Mg2Cr3GaS8 (space group R-3m, No. 166), neutral magnesium vacancy, 28-atom supercell, referenced to the pure elements by DFT (PBEsol) (remark: not the ground state) => defect formation enthalpy ΔHf 3.79 eV
Co3PtCu4 (space group P2/m), neutral Pt-on-Co antisite (next to 6 Co, 4 Cu and 2 Pt), 32-atom cell, from the pure elements by PET-OMat-S (machine-learned potential) => defect formation enthalpy ΔHf -0.39 eV
KAg2PSe4 (space group I-42m, No. 121) by r2SCAN+rVV10 => mean atomic volume 25.3 Å^3/atom
ordered W0.4Mo0.6 (110) (space group I4/mmm, No. 139), slab thickness = 6.7 Å by PET-OMat-S (machine-learned potential) => γ_surf 3.00 J/m^2